Relaxed structures from a DFT study of Ba on Zr's site in HfZrO4 (P-1)

They can include metastable forms and reference structures, such as a clean host or a free molecule. Learned potentials proposed many of the starting structures, and made any amorphous part.

A periodic cell (BaHf24O96Zr23, charge +3, atomic moments summing to 0.9 μB), relaxed in r2SCAN:
144
Lattice="4.2063 -10.4216 -5.2528 -4.2767 -10.3946 5.2606 -6.9153 -0.0147 -10.4522" pbc="T T T"
Zr -3.584 -10.626 -14.163
O -2.53 -8.946 -13.071
O -4.378 -11.338 -12.304
O -4.344 -6.124 -12.285
Ba -0.553 -10.198 -11.911
Hf -3.187 -12.799 -11.567
Hf -3.142 -7.618 -11.54
O -4.839 -13.983 -11.201
O -4.823 -8.723 -11.231
O -6.738 -16.928 -10.556
O -6.737 -11.712 -10.565
O -6.716 -6.507 -10.552
O -6.713 -1.318 -10.575
O -1.703 -11.827 -10.481
O -2.026 -8.992 -10.225
O -3.966 -17.285 -9.71
O -4.019 -12.076 -9.704
O -3.939 -6.89 -9.686
Hf -5.625 -13.234 -9.375
Hf -5.601 -8.032 -9.365
Hf -5.751 -18.263 -9.286
Hf -5.664 -2.851 -9.337
Hf -0.561 -7.922 -9.246
Zr -2.738 -15.819 -8.995
Zr -2.704 -10.658 -8.963
Zr -7.936 -15.827 -8.935
Zr -7.831 -10.633 -8.904
Zr -7.829 -5.464 -8.907
Zr -2.739 -5.419 -8.935
O 0.642 -9.523 -8.82
O -4.42 -14.706 -8.568
O -4.397 -9.497 -8.628
O -4.404 -4.274 -8.621
O -6.284 -11.753 -7.951
O -1.116 -11.803 -7.952
O -6.341 -1.437 -7.991
O -6.316 -16.841 -7.926
O -6.239 -6.576 -7.931
O -1.122 -6.556 -7.91
O -1.647 -14.34 -7.724
O -6.801 -14.234 -7.723
O -6.72 -9.063 -7.684
O -1.582 -9.063 -7.67
O -6.736 -3.911 -7.69
O 1.63 -11.391 -7.179
O -4.052 -18.116 -7.055
O -3.442 -11.362 -7.077
O -3.443 -6.146 -7.071
O -3.629 -16.696 -7.028
O -8.632 -11.371 -7.03
O -8.626 -6.273 -7.046
Zr -5.103 -10.186 -6.78
Zr -0.047 -10.229 -6.759
Zr -5.308 -15.325 -6.704
Zr -5.127 -4.989 -6.741
Hf -7.423 -12.822 -6.343
Hf -2.242 -12.83 -6.325
Hf -7.284 -7.576 -6.288
Hf -2.225 -7.588 -6.294
O 1.181 -8.749 -6.056
O -3.921 -14.005 -5.991
O -9.111 -13.906 -5.971
O -3.892 -8.711 -5.999
O -3.872 -3.602 -5.946
O -8.807 -9.046 -5.627
O -5.787 -11.729 -5.366
O -0.691 -11.702 -5.352
O -5.847 -16.835 -5.281
O -5.799 -6.503 -5.333
O -0.66 -6.491 -5.326
O -6.331 -14.285 -5.097
O -1.151 -14.347 -5.107
O -6.174 -9.129 -5.1
O -1.147 -9.138 -5.086
O -6.255 -3.97 -5.096
O -1.12 -3.933 -5.112
O -3.133 -1.549 -4.726
O -3.053 -17.44 -4.553
O -8.213 -12.071 -4.483
O -3.017 -12.141 -4.463
O 2.072 -12.084 -4.496
O -3.018 -6.877 -4.456
O 2.112 -6.936 -4.492
O -8.687 -9.505 -4.216
Hf -4.64 -8.011 -4.163
Hf -4.713 -2.817 -4.159
Hf -4.657 -13.299 -4.132
Hf 0.413 -13.235 -4.125
Hf 0.414 -8.042 -4.133
Zr -6.71 -10.72 -3.826
Zr -1.819 -15.879 -3.725
Zr -1.806 -10.649 -3.713
Zr -1.779 -5.418 -3.682
O -3.511 -14.771 -3.398
O 1.61 -14.708 -3.372
O -3.572 -9.507 -3.363
O 1.599 -9.501 -3.411
O -3.463 -4.233 -3.351
O -0.263 -17.004 -2.726
O -5.222 -11.806 -2.739
O -0.246 -11.782 -2.736
O -5.412 -6.636 -2.701
O -0.219 -6.568 -2.72
O -0.787 -19.514 -2.523
O -5.807 -14.32 -2.489
O -0.738 -14.3 -2.493
O -0.732 -9.071 -2.481
O -0.701 -3.848 -2.484
O -7.697 -11.923 -2.403
O -6.011 -9.266 -2.369
O -2.59 -16.578 -1.856
O -2.54 -11.335 -1.824
O -2.567 -6.154 -1.836
Zr -4.234 -15.411 -1.468
Zr 0.849 -15.406 -1.518
Zr -4.222 -10.256 -1.476
Zr 0.862 -10.187 -1.514
Zr 0.873 -4.993 -1.495
Zr -4.21 -4.947 -1.5
Hf -1.405 -18.048 -1.097
Hf -6.449 -12.919 -1.093
Hf -1.352 -12.807 -1.081
Hf -6.28 -7.635 -1.058
Hf -1.352 -7.604 -1.076
Hf -1.363 -2.395 -1.076
O -3.06 -13.902 -0.758
O -3.033 -8.758 -0.702
O -3.018 -3.517 -0.729
O -4.965 -11.711 -0.086
O -4.872 -6.468 -0.093
O -0.229 -19.507 0.048
O -0.291 -14.342 0.117
O -5.385 -9.117 0.132
O -0.256 -9.131 0.138
O -0.262 -3.93 0.139
O -2.174 -12.052 0.789
O -2.144 -6.889 0.769
Hf -3.832 -13.206 1.118
Hf -3.777 -8.025 1.15
Zr -6.114 -10.628 1.514
O -2.678 -14.69 1.85
O -2.538 -9.352 2.051
O -4.483 -11.736 2.521
Zr -3.457 -10.264 3.726

A periodic cell (BaHf12O48Zr11, charge +4), relaxed in HSE06 with forces of up to 0.13 eV/Å left:
72
Lattice="-6.0065 5.1987 -5.2178 -6.0416 -5.2094 -5.2139 -3.3502 0.0228 10.493" pbc="T T T"
Ba -9.867 0.2 -6.59
O -6.191 -3.922 -5.178
O -11.052 -1.349 -5.156
O -6.273 1.248 -5.06
O -11.327 1.444 -4.903
O -8.28 -1.492 -4.814
O -8.145 3.441 -4.538
Hf -9.851 -2.778 -4.137
Hf -4.773 -2.669 -3.989
Hf -4.768 2.305 -4.005
Hf -9.891 2.556 -3.921
Zr -7.02 -0.252 -3.694
Zr -11.99 -0.166 -3.618
O -8.674 0.934 -3.468
O -10.468 -1.313 -2.663
O -5.449 3.801 -2.726
O -5.857 -3.781 -2.564
O -5.408 -1.25 -2.648
O -5.873 1.331 -2.44
O -10.883 1.398 -2.324
O -7.776 -1.04 -1.935
O -7.767 4.237 -1.91
O -3.153 -2.507 -1.837
O -2.727 -1.131 -1.821
O -12.807 -0.998 -1.746
Zr -9.314 0.232 -1.496
Zr -14.485 0.103 -1.443
Zr -4.379 0.268 -1.426
Hf -6.473 2.905 -1.063
Hf -6.446 -2.414 -1.031
O -2.974 1.564 -0.713
O -8.091 1.688 -0.716
O -8.059 -3.616 -0.593
O -13.003 1.35 -0.319
O -10.05 -1.264 -0.08
O -4.935 -1.218 -0.018
O -10.365 1.339 0.218
O -5.391 1.304 0.174
O -7.329 -1.563 0.748
O -7.347 3.749 0.759
O -12.878 0.838 1.026
Hf -8.82 2.488 1.097
Hf -8.85 -2.854 1.181
O -12.303 -1.782 1.176
Zr -10.879 -0.184 1.443
Zr -6.108 -0.176 1.565
Zr -0.885 -0.199 1.566
O -2.54 1.025 1.909
O -7.79 0.985 1.994
O -7.589 -4.098 2.171
O -12.078 -1.631 2.589
O -9.546 -1.392 2.604
O -4.517 -1.248 2.598
O -9.619 3.8 2.616
O -10.054 -4.004 2.759
O -4.924 1.375 2.76
O -10.244 1.12 2.967
O -6.845 -1.002 3.439
Zr -3.292 0.284 3.73
Zr -8.438 0.191 3.84
Hf -5.519 2.741 4.122
Hf -10.647 -2.571 4.174
Hf -10.539 2.789 4.235
Hf -5.513 -2.319 4.251
O -7.241 1.711 4.612
O -9.15 -1.323 5.228
O -4.032 -1.217 5.166
O -9.084 3.92 5.21
O -4.441 1.318 5.387
O -6.376 -1.646 6.047
Zr -5.168 -0.159 6.739
O -6.851 0.882 7.198

A periodic cell (BaHf12O48Zr11, charge +3, net moment 1 μB), relaxed in HSE06 with forces of up to 0.11 eV/Å left:
72
Lattice="-6.0065 5.1987 -5.2178 -6.0416 -5.2094 -5.2139 -3.3502 0.0228 10.493" pbc="T T T"
Ba -9.881 0.222 -6.593
Hf -7.333 -2.561 -6.317
O -6.181 -3.93 -5.158
O -11.052 -1.355 -5.154
O -6.252 1.266 -5.048
O -11.339 1.452 -4.893
O -8.27 -1.521 -4.73
O -8.148 3.436 -4.541
Hf -9.858 -2.789 -4.112
Hf -4.796 -2.665 -3.995
Hf -4.677 2.357 -4.033
Hf -9.894 2.554 -3.916
Zr -7.008 -0.22 -3.685
Zr -12.01 -0.183 -3.626
O -8.679 0.938 -3.47
O -10.479 -1.308 -2.651
O -5.401 -1.235 -2.652
O -5.444 3.819 -2.742
O -5.871 -3.763 -2.557
O -5.844 1.353 -2.442
O -10.892 1.39 -2.323
O -7.756 -1.005 -1.91
O -7.766 4.236 -1.915
O -3.147 -2.497 -1.835
O -2.721 -1.119 -1.818
O -12.854 -1.026 -1.827
Zr -9.33 0.227 -1.479
Zr -14.501 0.113 -1.443
Zr -4.374 0.283 -1.425
Hf -6.472 2.905 -1.075
Hf -6.447 -2.398 -1.028
O -2.968 1.532 -0.668
O -8.1 1.692 -0.732
O -8.051 -3.617 -0.601
O -12.995 1.324 -0.305
O -10.003 -1.289 -0.081
O -4.924 -1.211 -0.017
O -10.373 1.298 0.225
O -5.401 1.305 0.178
O -7.364 3.739 0.735
O -12.365 -1.69 0.811
O -7.306 -1.578 0.754
O -12.877 0.891 1.071
Hf -8.837 2.455 1.092
Hf -8.846 -2.857 1.178
Zr -10.927 -0.294 1.462
Zr -6.099 -0.178 1.577
Zr -0.888 -0.202 1.553
O -2.542 1.018 1.924
O -7.782 0.975 1.977
O -7.589 -4.096 2.173
O -9.489 -1.411 2.581
O -4.51 -1.258 2.607
O -9.629 3.786 2.604
O -10.059 -4.009 2.778
O -11.976 -1.546 2.835
O -4.92 1.36 2.77
O -10.252 1.097 2.971
O -6.843 -1.021 3.433
Zr -3.3 0.284 3.736
Zr -8.457 0.174 3.826
Hf -5.557 2.771 4.148
Hf -10.533 2.769 4.232
Hf -5.521 -2.336 4.259
O -7.25 1.648 4.572
O -9.169 -1.312 5.221
O -4.04 -1.236 5.165
O -9.097 3.926 5.189
O -4.432 1.303 5.396
O -6.397 -1.628 6.037
Zr -5.16 -0.166 6.74
O -6.815 0.916 7.21

A periodic cell (BaHf12O48Zr11, charge +2), relaxed in HSE06 with forces of up to 0.14 eV/Å left:
72
Lattice="-6.0065 5.1987 -5.2178 -6.0416 -5.2094 -5.2139 -3.3502 0.0228 10.493" pbc="T T T"
Ba -9.604 -0.253 -6.526
Hf -7.354 2.873 -6.334
O -9.116 2.046 -6.047
Hf -7.286 -2.744 -5.941
O -11.574 1.247 -5.226
O -11.109 -1.459 -5.114
O -6.296 1.276 -5.14
O -6.171 -3.967 -4.8
O -8.235 -1.64 -4.491
O -8.082 3.523 -4.369
Hf -9.802 2.473 -4.206
Zr -12.119 -0.312 -3.68
Zr -6.911 -0.215 -3.708
Zr -6.901 4.849 -3.58
O -8.671 0.887 -3.524
O -5.419 -1.512 -2.709
O -10.507 -1.355 -2.67
O -11.009 1.394 -2.653
O -5.434 3.677 -2.703
O -5.854 1.219 -2.473
O -7.747 -0.855 -1.884
O -12.769 -0.866 -1.752
O -2.478 -0.741 -1.777
O -7.696 4.278 -1.752
Zr -9.427 0.266 -1.625
O -5.718 -4.043 -1.459
Zr -4.263 0.199 -1.506
Zr -14.436 0.192 -1.439
Hf -6.607 -2.24 -1.007
Hf -6.504 2.754 -1.04
O -8.214 1.68 -0.785
O -3.126 1.791 -0.796
O -8.28 -3.417 -0.748
O -10.076 -1.199 -0.145
O -4.992 -1.242 -0.085
O -10.559 1.357 -0.03
O -5.384 1.228 0.15
O -7.343 3.488 0.827
O -12.377 -1.701 0.878
O -7.32 -1.654 0.862
Hf -8.936 -2.876 1.123
Hf -8.999 2.429 1.083
Hf -3.882 2.368 1.173
Zr -11.197 -0.067 1.271
Zr -6.093 -0.16 1.57
O -12.894 0.885 1.66
O -7.803 -4.366 1.82
O -7.788 0.96 1.873
O -2.522 0.951 1.866
O -9.501 -1.169 2.404
O -4.474 -1.283 2.485
O -9.575 3.901 2.533
O -10.162 1.382 2.7
O -4.934 1.354 2.776
O -10.005 -3.804 2.881
O -10.76 -1.219 3.072
O -6.807 -0.805 3.455
Zr -3.339 0.231 3.727
Zr -8.501 0.321 3.756
Hf -5.578 -2.309 4.043
Hf -5.556 2.816 4.193
O -7.349 -3.36 4.359
O -7.304 1.773 4.462
O -4.02 -1.219 5.096
O -9.139 -1.276 5.175
O -9.123 3.965 5.165
O -4.506 1.324 5.422
O -6.234 -1.654 6.018
Hf -7.861 -2.692 6.312
Hf -8.049 2.387 6.354
Zr -5.121 -0.144 6.806
O -6.895 0.87 7.075

A periodic cell (BaHf12O48Zr11, charge +1, net moment 1 μB), relaxed in HSE06 with forces of up to 0.46 eV/Å left:
72
Lattice="-6.0065 5.1987 -5.2178 -6.0416 -5.2094 -5.2139 -3.3502 0.0228 10.493" pbc="T T T"
O -9.169 2.126 -7.488
Ba -9.907 -0.088 -6.471
Hf -7.365 -2.638 -6.073
O -6.249 -4.016 -5.056
O -11.155 -1.507 -5.062
O -6.32 1.249 -5.122
O -11.351 1.348 -4.935
O -8.188 3.31 -4.569
O -8.239 -1.695 -4.421
Hf -4.698 -2.769 -3.999
Hf -9.936 2.474 -3.932
Zr -6.946 -0.236 -3.67
Zr -6.932 4.912 -3.655
Zr -12.078 -0.241 -3.629
O -8.716 0.849 -3.488
O -5.353 -1.298 -2.656
O -5.468 3.729 -2.725
O -5.915 -3.848 -2.567
O -10.512 -1.354 -2.632
O -5.874 1.282 -2.474
O -10.957 1.359 -2.366
O -7.775 4.185 -1.882
O -7.691 -0.96 -1.833
O -12.844 -0.944 -1.778
O -2.452 -0.695 -1.717
Zr -9.36 0.189 -1.525
Zr -4.285 0.208 -1.47
Zr -14.468 0.245 -1.429
Hf -6.417 -2.461 -1.085
Hf -6.528 2.777 -1.052
O -3.183 1.855 -0.798
O -8.138 -3.591 -0.734
O -8.169 1.648 -0.737
O -10.029 -1.301 -0.124
O -4.863 -1.333 -0.084
O -10.452 1.282 0.139
O -5.403 1.174 0.155
O -7.249 -1.69 0.762
O -7.402 3.652 0.754
O -12.408 -1.584 0.898
Hf -8.879 -2.878 1.094
Hf -8.931 2.433 1.125
Hf -3.89 2.352 1.186
Zr -10.969 -0.23 1.419
Zr -6.125 -0.219 1.562
O -2.66 0.807 1.795
O -7.684 1 1.919
O -7.7 -4.246 1.954
O -12.54 1.134 1.959
O -9.299 -1.177 2.325
O -9.592 3.938 2.537
O -4.54 -1.314 2.583
O -10.013 -3.756 2.802
O -4.942 1.345 2.808
O -9.982 1.417 2.756
O -11.045 -0.925 3.366
O -6.848 -0.917 3.451
Zr -3.368 0.2 3.744
Zr -8.518 0.241 3.797
Hf -10.64 2.922 4.08
Hf -5.644 -2.354 4.24
Hf -5.598 2.811 4.201
O -7.287 1.701 4.542
O -7.264 -3.554 4.646
O -4.067 -1.253 5.147
O -9.146 3.934 5.147
O -9.141 -1.334 5.258
O -4.471 1.302 5.401
O -6.386 -1.578 6.061
Hf -8.086 2.382 6.383
Zr -5.18 -0.14 6.802
O -6.865 0.966 7.142

A periodic cell (BaHf12O48Zr11), relaxed in HSE06 with forces of up to 0.57 eV/Å left:
72
Lattice="-6.0065 5.1987 -5.2178 -6.0416 -5.2094 -5.2139 -3.3502 0.0228 10.493" pbc="T T T"
Ba -9.802 -0.12 -6.546
Hf -7.371 2.886 -6.257
Hf -7.369 -2.746 -6.008
O -9.132 2.074 -6.014
O -6.238 -4.058 -5.053
O -11.131 -1.469 -5.088
O -6.293 1.233 -5.088
O -11.465 1.302 -4.953
O -8.261 -1.662 -4.489
O -8.064 3.488 -4.307
Hf -9.829 2.427 -4.109
Zr -6.909 -0.271 -3.656
Zr -12.068 -0.223 -3.654
Zr -6.857 4.933 -3.556
O -8.655 0.837 -3.448
O -5.292 -1.363 -2.664
O -5.445 3.671 -2.678
O -10.498 -1.372 -2.646
O -5.895 -3.821 -2.544
O -5.875 1.239 -2.446
O -10.941 1.344 -2.437
O -7.67 -0.98 -1.835
O -12.765 -0.849 -1.697
O -2.452 -0.69 -1.71
O -7.69 4.3 -1.718
Zr -9.348 0.196 -1.551
Zr -14.475 0.192 -1.457
Zr -4.309 0.168 -1.478
Hf -6.423 -2.501 -1.059
Hf -6.521 2.763 -1.011
O -3.206 1.843 -0.829
O -8.211 -3.529 -0.747
O -8.189 1.655 -0.731
O -10.055 -1.27 -0.127
O -4.975 -1.276 -0.054
O -10.494 1.32 0.065
O -5.415 1.195 0.176
O -12.349 -1.763 0.909
O -7.324 -1.706 0.852
O -7.341 3.511 0.875
Hf -8.936 -2.898 1.084
Hf -8.978 2.427 1.15
Hf -3.913 2.354 1.181
Zr -11.174 -0.109 1.295
Zr -6.128 -0.238 1.568
O -12.837 0.821 1.607
O -2.627 0.877 1.823
O -7.798 -4.361 1.852
O -7.801 0.916 1.905
O -9.523 -1.173 2.439
O -4.524 -1.326 2.535
O -9.595 3.91 2.563
O -10.047 -3.773 2.797
O -4.978 1.338 2.782
O -10.135 1.397 2.768
O -10.801 -1.131 3.147
O -6.83 -0.842 3.5
Zr -3.382 0.193 3.723
Zr -8.525 0.29 3.804
Hf -5.626 -2.367 4.156
Hf -5.587 2.8 4.191
O -7.372 -3.402 4.418
O -7.328 1.756 4.476
O -4.055 -1.256 5.138
O -9.173 -1.343 5.231
O -9.088 3.933 5.199
O -4.505 1.269 5.379
O -6.301 -1.744 6.133
Hf -8.022 -2.822 6.422
Hf -8.073 2.376 6.388
Zr -5.178 -0.188 6.81
O -6.912 0.853 7.078

A periodic cell (BaHf12O48Zr11, charge -2), relaxed in HSE06 with forces of up to 0.30 eV/Å left:
72
Lattice="-6.0065 5.1987 -5.2178 -6.0416 -5.2094 -5.2139 -3.3502 0.0228 10.493" pbc="T T T"
Ba -10.164 0.041 -6.618
Hf -7.315 -2.453 -6.275
Hf -7.337 2.862 -6.28
O -9.081 2.064 -5.995
O -6.255 -3.977 -5.138
O -11.124 -1.486 -5.057
O -6.278 1.244 -5.111
O -11.503 1.371 -4.907
O -8.138 -1.74 -4.408
O -8.043 3.488 -4.322
Hf -9.866 -2.827 -4.078
Hf -9.803 2.426 -4.113
Zr -6.905 -0.251 -3.675
Zr -12.074 -0.221 -3.638
O -8.654 0.84 -3.435
O -5.515 3.656 -2.781
O -5.28 -1.341 -2.692
O -5.961 -3.757 -2.613
O -10.461 -1.348 -2.63
O -5.846 1.251 -2.458
O -10.929 1.34 -2.413
O -7.642 -0.898 -1.797
O -2.445 -0.734 -1.756
O -12.777 -0.848 -1.721
O -7.63 4.371 -1.72
Zr -14.506 0.237 -1.471
Zr -9.37 0.202 -1.504
Zr -4.247 0.216 -1.493
Hf -6.421 -2.418 -1.074
Hf -6.508 2.781 -1.041
O -8.204 -3.447 -0.805
O -8.194 1.716 -0.78
O -3.108 1.838 -0.836
O -10.039 -1.265 -0.08
O -4.889 -1.244 -0.079
O -5.376 1.214 0.14
O -10.467 1.288 0.125
O -7.203 -1.704 0.803
O -7.338 3.531 0.849
O -12.343 -1.781 0.892
Hf -8.904 -2.801 1.111
Hf -8.957 2.41 1.137
Zr -11.117 -0.209 1.504
Zr -6.044 -0.219 1.549
Zr -0.873 -0.209 1.556
O -12.798 0.863 1.567
O -7.792 -4.34 1.842
O -2.656 0.827 1.798
O -7.735 0.909 1.831
O -9.295 -1.34 2.466
O -4.458 -1.336 2.533
O -9.578 3.906 2.534
O -10.082 -3.823 2.752
O -10.039 1.408 2.757
O -4.934 1.367 2.764
O -11.398 -0.829 3.401
O -6.721 -0.807 3.486
Zr -8.517 0.2 3.715
Zr -3.339 0.233 3.732
Hf -5.587 -2.369 4.172
Hf -5.58 2.809 4.192
O -7.359 -3.37 4.368
O -7.314 1.748 4.431
O -4.022 -1.244 5.135
O -9.124 -1.273 5.201
O -9.087 3.964 5.15
O -4.474 1.288 5.365
O -6.3 -1.721 6.096
Hf -8.063 2.364 6.339
Hf -8.035 -2.826 6.363
Zr -5.142 -0.181 6.783
O -6.882 0.87 7.06

A periodic cell (BaHf12O48Zr11, charge -1, net moment 1 μB), relaxed in HSE06:
72
Lattice="-6.0065 5.1987 -5.2178 -6.0416 -5.2094 -5.2139 -3.3502 0.0228 10.493" pbc="T T T"
Ba -9.941 -0.043 -6.594
Hf -7.345 2.893 -6.28
Hf -7.351 -2.598 -6.128
O -9.102 2.094 -6.026
O -6.245 -4.003 -5.103
O -11.124 -1.471 -5.083
O -6.287 1.247 -5.109
O -11.467 1.334 -4.951
O -8.192 -1.717 -4.422
O -8.036 3.481 -4.312
Hf -9.805 2.437 -4.122
Zr -6.898 -0.258 -3.671
Zr -12.065 -0.213 -3.657
Zr -6.859 4.969 -3.615
O -8.655 0.832 -3.464
O -10.482 -1.353 -2.654
O -5.276 -1.354 -2.679
O -5.468 3.671 -2.733
O -5.894 -3.804 -2.575
O -5.855 1.25 -2.463
O -10.929 1.352 -2.436
O -7.642 -0.927 -1.818
O -12.771 -0.84 -1.718
O -2.43 -0.678 -1.726
O -7.649 4.346 -1.727
Zr -14.484 0.229 -1.474
Zr -9.353 0.205 -1.543
Zr -4.275 0.194 -1.492
Hf -6.409 -2.458 -1.074
Hf -6.509 2.778 -1.038
O -8.2 -3.483 -0.794
O -8.188 1.699 -0.774
O -3.168 1.87 -0.847
O -10.05 -1.272 -0.137
O -4.923 -1.255 -0.072
O -5.391 1.207 0.147
O -10.466 1.3 0.087
O -7.25 -1.708 0.811
O -7.335 3.54 0.85
O -12.331 -1.778 0.899
Hf -8.916 -2.851 1.069
Hf -8.96 2.434 1.133
Hf -3.872 2.372 1.159
Zr -11.114 -0.168 1.381
Zr -6.09 -0.221 1.556
O -12.792 0.839 1.577
O -7.788 -4.335 1.838
O -2.641 0.846 1.794
O -7.747 0.939 1.86
O -9.312 -1.189 2.337
O -4.485 -1.324 2.526
O -9.579 3.943 2.538
O -10.06 1.455 2.746
O -10.056 -3.755 2.758
O -4.951 1.359 2.764
O -11.077 -0.896 3.335
O -6.775 -0.817 3.489
Zr -3.356 0.211 3.712
Zr -8.546 0.253 3.751
Hf -5.601 -2.36 4.155
Hf -5.593 2.807 4.176
O -7.359 -3.377 4.39
O -7.328 1.755 4.445
O -4.034 -1.246 5.126
O -9.131 -1.304 5.216
O -9.077 3.961 5.169
O -4.484 1.278 5.357
O -6.283 -1.734 6.119
Hf -8.009 -2.827 6.39
Hf -8.063 2.375 6.355
Zr -5.158 -0.173 6.788
O -6.899 0.86 7.059

A periodic cell (BaHf12O48Zr11, charge +4), relaxed in DD-RSH-CAM with forces of up to 0.11 eV/Å left:
72
Lattice="-6.0065 5.1987 -5.2178 -6.0416 -5.2094 -5.2139 -3.3502 0.0228 10.493" pbc="T T T"
Ba -9.883 0.193 -6.602
O -6.183 -3.918 -5.183
O -11.058 -1.359 -5.153
O -6.265 1.251 -5.056
O -11.323 1.439 -4.893
O -8.274 -1.503 -4.8
O -8.148 3.44 -4.547
Hf -9.848 -2.782 -4.132
Hf -4.774 -2.659 -3.996
Hf -4.763 2.302 -4.002
Hf -9.889 2.557 -3.916
Zr -7.024 -0.248 -3.696
Zr -12 -0.173 -3.613
O -8.669 0.936 -3.456
O -10.477 -1.308 -2.664
O -5.415 -1.248 -2.652
O -5.466 3.795 -2.732
O -5.855 -3.776 -2.567
O -5.854 1.327 -2.433
O -10.873 1.401 -2.321
O -7.773 -1.031 -1.936
O -7.767 4.241 -1.913
O -3.14 -2.504 -1.843
O -2.724 -1.136 -1.83
O -12.812 -1.005 -1.755
Zr -9.314 0.232 -1.499
Zr -14.482 0.1 -1.444
Zr -4.374 0.258 -1.425
Hf -6.479 2.898 -1.064
Hf -6.452 -2.41 -1.032
O -2.977 1.569 -0.711
O -8.09 1.682 -0.706
O -8.065 -3.611 -0.593
O -12.996 1.345 -0.312
O -10.066 -1.258 -0.084
O -4.943 -1.227 -0.02
O -10.355 1.336 0.218
O -5.377 1.296 0.179
O -7.328 -1.566 0.746
O -7.345 3.744 0.752
O -12.861 0.866 1.033
Hf -8.817 2.484 1.103
Hf -8.849 -2.855 1.187
O -12.317 -1.765 1.173
Zr -10.88 -0.184 1.446
Zr -6.109 -0.179 1.563
Zr -0.891 -0.201 1.564
O -2.543 1.011 1.913
O -7.779 0.986 2.001
O -7.592 -4.106 2.169
O -12.083 -1.624 2.577
O -9.557 -1.391 2.598
O -4.525 -1.247 2.596
O -9.624 3.803 2.614
O -10.048 -4.007 2.763
O -4.915 1.374 2.766
O -10.226 1.124 2.962
O -6.848 -0.999 3.432
Zr -3.291 0.283 3.731
Zr -8.439 0.191 3.837
Hf -5.523 2.736 4.122
Hf -10.645 -2.574 4.175
Hf -10.537 2.788 4.233
Hf -5.517 -2.316 4.252
O -7.239 1.705 4.622
O -9.154 -1.318 5.225
O -4.039 -1.218 5.165
O -9.095 3.924 5.205
O -4.434 1.319 5.392
O -6.381 -1.632 6.035
Zr -5.168 -0.156 6.74
O -6.844 0.885 7.208

A periodic cell (BaHf12O48Zr11, charge +3, net moment 1 μB), relaxed in DD-RSH-CAM with forces of up to 0.20 eV/Å left:
72
Lattice="-6.0065 5.1987 -5.2178 -6.0416 -5.2094 -5.2139 -3.3502 0.0228 10.493" pbc="T T T"
Ba -9.906 0.23 -6.6
Hf -7.328 -2.574 -6.305
O -6.172 -3.927 -5.157
O -11.06 -1.362 -5.153
O -6.245 1.267 -5.048
O -11.336 1.45 -4.887
O -8.264 -1.522 -4.725
O -8.153 3.436 -4.548
Hf -9.857 -2.788 -4.111
Hf -4.795 -2.655 -3.995
Hf -4.666 2.356 -4.035
Hf -9.899 2.554 -3.911
Zr -7.01 -0.215 -3.685
Zr -12.017 -0.191 -3.628
O -8.669 0.946 -3.453
O -10.491 -1.302 -2.653
O -5.408 -1.232 -2.655
O -5.462 3.815 -2.75
O -5.875 -3.755 -2.565
O -5.822 1.351 -2.436
O -10.88 1.395 -2.317
O -7.759 -1.001 -1.917
O -7.771 4.232 -1.922
O -3.14 -2.489 -1.836
O -2.716 -1.119 -1.825
O -12.864 -1.035 -1.845
Zr -9.331 0.227 -1.481
Zr -14.498 0.108 -1.443
Zr -4.366 0.278 -1.425
Hf -6.476 2.896 -1.078
Hf -6.456 -2.395 -1.03
O -2.966 1.535 -0.662
O -8.093 1.681 -0.722
O -8.052 -3.618 -0.599
O -12.991 1.32 -0.301
O -10.013 -1.284 -0.085
O -4.935 -1.215 -0.023
O -10.361 1.294 0.226
O -5.384 1.294 0.183
O -7.309 -1.574 0.75
O -7.368 3.736 0.722
O -12.359 -1.688 0.813
O -12.863 0.914 1.074
Hf -8.836 2.453 1.09
Hf -8.842 -2.858 1.18
Zr -10.931 -0.293 1.452
Zr -6.1 -0.177 1.576
Zr -0.899 -0.207 1.554
O -2.543 1.011 1.929
O -7.772 0.98 1.985
O -7.589 -4.105 2.174
O -9.506 -1.413 2.574
O -4.521 -1.257 2.601
O -9.635 3.785 2.602
O -10.05 -4.011 2.784
O -4.909 1.364 2.778
O -11.984 -1.531 2.853
O -10.235 1.097 2.969
O -6.847 -1.022 3.421
Zr -3.298 0.284 3.738
Zr -8.455 0.172 3.821
Hf -10.534 2.766 4.229
Hf -5.564 2.773 4.154
Hf -5.524 -2.334 4.258
O -7.244 1.636 4.585
O -9.172 -1.309 5.22
O -4.048 -1.236 5.164
O -9.108 3.929 5.182
O -4.421 1.299 5.402
O -6.402 -1.616 6.025
Zr -5.16 -0.165 6.741
O -6.803 0.92 7.222
